Task: estimate the r²SCAN+rVV10 result for H2O adsorbed on amorphous SiO2 with 4.1 OH per nm² (coverage 0.69 per nm², intact) (remark: one small patch, and a learned potential made the glass; the surface is metastable, as it has a lower form).
Answer: shortest hydrogen bond donated by surface O-H groups, H···O distance 1.63 Å and maximum change in O–H bond length upon adsorption 0.012 Å